compound & system & method & remark & isotropic ²⁹Si hyperfine parameter A$_{iso}$ [MHz] & ²⁹Si anisotropic hyperfine parameter b (with A∥ = a + 2b) [MHz] \\
\hline
diamond cubic silicon & As at a substitutional site paired with a F interstitial defect, charge +1, spin 1/2, about Cs symmetry, nucleus: Si with 1 F at 1.84 Å, 2 Si at 2.32 Å and 1 As at 2.40 Å, with the most spin & PBEsol on HSE06 geometries & this charge is never the stable one; probably depends on the cell's size; the isotropic part lacks core polarization & -125 & -16.6 \\